Computed values

Cu2Ge4VZr (space group P4mm, no. 99); DFT-PBEsol; volume 14.9 Å³ per atom
H4MnRb2 (space group I4/mmm, no. 139), on the lattice of Rb2MgH4; DFT-r2SCAN; net moment 0.71 μB per atom
Ba3OS2 (space group P-3m1, no. 164), P3m1 order with 17% unlike pairs; DFT-r2SCAN; hole mass (harmonic mean over directions) 0.789 m_e; energy relative to the P-3m1 order with 33% unlike pairs -1.269 meV/atom
Ge2O5Zn (space group C2/c, no. 15); G0W0+BSE; refractive index at 589 nm with excitons 1.870
Co4NbTa (space group P-3m1, no. 164); PBEsol+DMFT; largest lasting moment of a d shell in the paramagnet 0.389 μB; largest instantaneous moment of a d shell 1.764 μB; mass enhancement of the quasiparticles 1.470
MoTa3W2 (space group Cmmm, no. 65), -0.5% biaxial strain in the (100) plane; PET-MAD-S 1.6 (machine-learned potential); volume 16.8 Å³ per atom
CdHgSe2 (space group P3m1, no. 156); DFT (LDA); calculated band gap 0.00 eV
CoCuPdPt (space group P4mm, no. 99), spins up-up-down; rev-vdW-DF2; density of states within about 0.4 eV of the Fermi level 1.187 states/eV per atom; spin polarisation near the Fermi level -15.43 %; largest spin moment on one atom 1.864 μB; energy relative to the parallel start 174.7 meV per Co atom
AuCdKTe2 (space group P2/c, no. 13); AM05 (remark: doubtful: it includes the strain energy of another functional's geometry); energy of formation -0.48 eV per atom
Cu2GaInO4 (space group R-3m, no. 166); CAM-B3LYP; calculated band gap 5.09 eV
Al3Ti2Zn3 (space group Pmmm, no. 47); DFT-r2SCAN; energy of formation -0.40 eV per atom
Ca3O6Ta (space group C2/m, no. 12), +1.5% biaxial strain in the (100) plane; DFT-PBEsol; calculated band gap 0.00 eV
CoCuO6Y2 (space group R-3, no. 148); RPA@r2SCAN; energy of formation -2.34 eV per atom
C15b MgNi4Y; DFT-HSE06; density of states within about 0.2 eV of the Fermi level 0.361 states/eV per atom
AgGaLa (space group P6_3/mmc, no. 194); DFT-r2SCAN; energy of formation -0.50 eV per atom
IrIn2BiO8 (space group Cmmm); SevenNet-l3i5 (machine-learned potential); shear modulus (Hill average) 60.45 GPa; Young's modulus (Hill average) 160.7 GPa; Poisson's ratio (Hill average) 0.329; longitudinal speed of sound in a polycrystal 5.464 km/s; transverse speed of sound in a polycrystal 2.757 km/s; elastic Debye temperature 389.4 K
trirutile O6Ta2V, +2% biaxial strain in the (001) plane; DFT-HSE06 (remark: not the ground state); onset of strong absorption (10 per μm) 1.756 eV; reflectance at 589 nm 25.19 %; refractive index at 589 nm 2.723; extinction coefficient at 589 nm 0.837; refractive index at 193 nm 2.381; extinction coefficient at 193 nm 1.190
Cu6NiPt (space group P4/nmm, no. 129); DFT-r2SCAN; lattice constant a 3.675 Å; lattice constant c 14.05 Å; density 11.11 g/cm³; mean distance to the nearest neighbour 2.526 Å
BGa2N4Sc (space group R3m, no. 160); DFT-HSE06; calculated smallest direct gap 3.454 eV; hole mass (harmonic mean over directions) 0.617 m_e
C6H12N2O4 (space group P-1, no. 2), at 1 GPa; rVV10; calculated band gap 2.92 eV
CdCr2O6Ti (space group R3, no. 146); SevenNet-0 (machine-learned potential); bulk modulus 162 GPa
CSe2 (space group P4_2/mnm, no. 136), at 6 GPa; SevenNet-l3i5+D3(BJ) (machine-learned potential); volume 20.0 Å³ per atom
AsSbSe4 (space group P-1, no. 2); HSE06+D3; calculated smallest direct gap 1.598 eV; hole mass (harmonic mean over directions) 1.185 m_e
Co2FeNiPt4 (space group P2/m, no. 10); vdW-DF2; density of states within about 0.2 eV of the Fermi level 1.195 states/eV per atom; spin polarisation near the Fermi level -50.74 %; largest spin moment on one atom 2.751 μB